First-principles data

According to r2SCAN meta-GGA, orthorhombic Ba2 I1 O4 P1 (Pbcm) has a self-trapping energy for holes of 0.61 eV and a depth of the hole polaron level of 1.81 eV.
At the r2SCAN meta-GGA level, orthorhombic F7 K1 Sc2 (Cmmm) shows a self-trapping energy for holes of 1.99 eV and a depth of the hole polaron level of 4.69 eV.